K8As2Se (space group Immm) | r2SCAN with spin–orbit coupling | r2SCAN gap with the coupling 0.88 eV